Simulation summary

[HSE06] ZnO (zinc oxide), complex formed by a sodium-for-zinc substitution and a sodium-for-zinc substitution, ground-state configuration in each charge state (remark: the pair may not be bound; not checked against measurements): min eig(Pij), elastic dipole tensor, q = -2, EF − E_VBM = 0 (positive for expansion) = 8.5 eV, elastic dipole tensor, middle principal component, q = -2, EF at VBM, positive if the defect expands the lattice = 10.1 eV, highest elastic dipole principal value for the defect with charge -2, Fermi level at the top of the valence band (expansion positive) = 10.2 eV
[r²SCAN] ordered Hf0.5Zr0.5O2 in Pc, complex formed by a carbon-for-oxygen substitution and a carbon-for-oxygen substitution, ordered alloy, lowest-energy configuration for each charge state (remark: not checked against measurements): lowest principal value of the force dipole tensor at defect charge q = 0 (positive when it dilates the crystal) = -4.6 eV, P2 (q = 0), elastic dipole tensor eigenvalue with P1 ≤ P2 ≤ P3 (positive for expansion) = 11.9 eV, largest principal value of the elastic dipole tensor in charge state 0 (positive for lattice expansion) = 23.0 eV
[PBEsol] alpha-quartz germanium dioxide in P3121, zirconium in an interstitial position, in the lowest-energy configuration along its migration path (remark: not checked against measurements): min eig(Pij), elastic dipole tensor, q = +2, EF − E_VBM = 0 (positive for expansion) = 1.9 eV, elastic dipole tensor, middle principal component, q = +2, EF at VBM, positive if the defect expands the lattice = 4.2 eV, highest elastic dipole principal value for the defect with charge +2, Fermi level at the top of the valence band (expansion positive) = 10.7 eV
[HSE06] zinc-blende ZnS in F-43m, complex formed by a sodium-for-zinc substitution and a silver-for-zinc substitution, ground-state configuration in each charge state (remark: not checked against measurements): min eig(Pij), elastic dipole tensor, q = -1, EF − E_VBM = 0 (positive for expansion) = 5.1 eV, elastic dipole tensor, middle principal component, q = -1, EF at VBM, positive if the defect expands the lattice = 10.4 eV, highest elastic dipole principal value for the defect with charge -1, Fermi level at the top of the valence band (expansion positive) = 10.6 eV
[HSE06] C in Fd-3m, Al on C's site next to Mg on C's site, in its lowest form at each charge: min eig(Pij), elastic dipole tensor, q = +1, EF − E_VBM = 0 (positive for expansion) = 34.2 eV, elastic dipole tensor, middle principal component, q = +1, EF at VBM, positive if the defect expands the lattice = 56.4 eV, highest elastic dipole principal value for the defect with charge +1, Fermi level at the top of the valence band (expansion positive) = 56.4 eV
[HSE06] hexagonal lanthanum oxide, complex formed by an oxygen monovacancy and a sulfur-for-oxygen substitution, in the lowest-energy configuration along its migration path (remark: not checked against measurements): min eig(Pij), elastic dipole tensor, q = +2, EF − E_VBM = 0 (positive for expansion) = 13.0 eV, elastic dipole tensor, middle principal component, q = +2, EF at VBM, positive if the defect expands the lattice = 15.5 eV, highest elastic dipole principal value for the defect with charge +2, Fermi level at the top of the valence band (expansion positive) = 17.4 eV
[r²SCAN] m-hafnium oxide, complex formed by hydrogen in an interstitial position and a tantalum-for-hafnium substitution, ground-state configuration in each charge state (remark: the pair may not be bound; not checked against measurements): min eig(Pij), elastic dipole tensor, q = +2, EF − E_VBM = 0 (positive for expansion) = -9.0 eV, elastic dipole tensor, middle principal component, q = +2, EF at VBM, positive if the defect expands the lattice = -2.0 eV, highest elastic dipole principal value for the defect with charge +2, Fermi level at the top of the valence band (expansion positive) = 2.2 eV
[DD-r²SCAN] alpha-Al2O3 in R-3c, C on Al's site next to Y on Al's site, in its lowest form at each charge (remark: the supercell may bias an open shell's anisotropy; not checked against measurements): lowest principal value of the force dipole tensor at defect charge q = 0 (positive when it dilates the crystal) = 14.9 eV, P2 (q = 0), elastic dipole tensor eigenvalue with P1 ≤ P2 ≤ P3 (positive for expansion) = 22.6 eV, largest principal value of the elastic dipole tensor in charge state 0 (positive for lattice expansion) = 31.1 eV
[HSEsol] MgO in Fm-3m, Sc on Mg's site next to a vacancy of Mg, in its lowest form at each charge (remark: not checked against measurements): min eig(Pij), elastic dipole tensor, q = -1, EF − E_VBM = 0 (positive for expansion) = 4.8 eV, elastic dipole tensor, middle principal component, q = -1, EF at VBM, positive if the defect expands the lattice = 5.8 eV, highest elastic dipole principal value for the defect with charge -1, Fermi level at the top of the valence band (expansion positive) = 6.3 eV
[r²SCAN] AlN (aluminum nitride), complex formed by a silicon-for-aluminum substitution and a scandium-for-aluminum substitution, ground-state configuration in each charge state (remark: not checked against measurements): min eig(Pij), elastic dipole tensor, q = +1, EF − E_VBM = 0 (positive for expansion) = 1.8 eV, elastic dipole tensor, middle principal component, q = +1, EF at VBM, positive if the defect expands the lattice = 4.3 eV, highest elastic dipole principal value for the defect with charge +1, Fermi level at the top of the valence band (expansion positive) = 7.6 eV
[HSE06] 4H-silicon carbide, complex formed by a phosphorus-for-carbon substitution and a magnesium-for-silicon substitution, ground-state configuration in each charge state (remark: the spin is unsure; not checked against measurements): min eig(Pij), elastic dipole tensor, q = +1, EF − E_VBM = 0 (positive for expansion) = 14.3 eV, elastic dipole tensor, middle principal component, q = +1, EF at VBM, positive if the defect expands the lattice = 29.0 eV, highest elastic dipole principal value for the defect with charge +1, Fermi level at the top of the valence band (expansion positive) = 31.1 eV
[r²SCAN] Ge (germanium), complex formed by hydrogen in an interstitial position and substitutional sulfur, ground-state configuration in each charge state: min eig(Pij), elastic dipole tensor, q = +1, EF − E_VBM = 0 (positive for expansion) = 0.9 eV, elastic dipole tensor, middle principal component, q = +1, EF at VBM, positive if the defect expands the lattice = 0.9 eV, highest elastic dipole principal value for the defect with charge +1, Fermi level at the top of the valence band (expansion positive) = 13.2 eV
[HSE06] Si2N2O (disilicon dinitride oxide) in Cmc21, iron in an interstitial position, in the lowest-energy configuration along its migration path (remark: the supercell may bias an open shell's anisotropy; not checked against measurements): min eig(Pij), elastic dipole tensor, q = +2, EF − E_VBM = 0 (positive for expansion) = -11.6 eV, elastic dipole tensor, middle principal component, q = +2, EF at VBM, positive if the defect expands the lattice = -10.0 eV, highest elastic dipole principal value for the defect with charge +2, Fermi level at the top of the valence band (expansion positive) = -7.2 eV
[HSE06] c-boron nitride, complex formed by a nitrogen monovacancy and a silicon-for-boron substitution, ground-state configuration in each charge state (remark: not checked against measurements): lowest principal value of the force dipole tensor at defect charge q = 0 (positive when it dilates the crystal) = -13.1 eV, P2 (q = 0), elastic dipole tensor eigenvalue with P1 ≤ P2 ≤ P3 (positive for expansion) = 18.4 eV, largest principal value of the elastic dipole tensor in charge state 0 (positive for lattice expansion) = 18.4 eV
[HSE06] CaF2 (calcium fluoride) in Fm-3m, boron in an interstitial position, in the lowest-energy configuration along its migration path (remark: a rival form or path lies close; the supercell may bias an open shell's anisotropy; not checked against measurements): min eig(Pij), elastic dipole tensor, q = -1, EF − E_VBM = 0 (positive for expansion) = 9.5 eV, elastic dipole tensor, middle principal component, q = -1, EF at VBM, positive if the defect expands the lattice = 14.3 eV, highest elastic dipole principal value for the defect with charge -1, Fermi level at the top of the valence band (expansion positive) = 14.3 eV
[DD-r²SCAN] α-quartz silica, complex formed by hydrogen in an interstitial position and a germanium-for-silicon substitution, ground-state configuration in each charge state (remark: not checked against measurements): min eig(Pij), elastic dipole tensor, q = +1, EF − E_VBM = 0 (positive for expansion) = -1.4 eV, elastic dipole tensor, middle principal component, q = +1, EF at VBM, positive if the defect expands the lattice = 0.7 eV, highest elastic dipole principal value for the defect with charge +1, Fermi level at the top of the valence band (expansion positive) = 1.4 eV